Computed values

Within LAK on r2SCAN geometries, an O atom (bonded to 1 Ga and 2 Zn; to 1 In, 1 Ga and 2 Zn without the defect; 3.31 Å from the defect) at interstitial H (charge -1; as a hydroxyl; nearest metals In at 2.5 Å, In at 2.5 Å, In at 2.6 Å, Zn at 2.9 Å and Ga at 3.1 Å) in InGaZnO4 (amorphous) (remark: such values missed their lab check; a learned potential made the glass; metals trap two of the electrons, and in HSE06 such forms are almost never as stable as charge +1; includes a lasting rearrangement of the glass) is found to have a ¹⁷O quadrupole coupling constant (C_Q) of -3.67 MHz.
Within HSE06 on r2SCAN geometries, an O atom (bonded to 4 In; 3.69 Å from the defect) at an O vacancy (charge +2; the missing O was bonded to 3 In; nearest metals In at 1.7 Å, In at 2.3 Å, In at 2.4 Å, In at 3.1 Å and In at 3.3 Å) in In-Ga-Zn oxide (amorphous, 10:1:1 metal atomic ratio) (remark: such values missed their lab check; a learned potential made the glass; includes a lasting rearrangement of the glass; the sign means little, as η is near 1) is found to have a ¹⁷O quadrupole coupling constant (C_Q) of 2.22 MHz.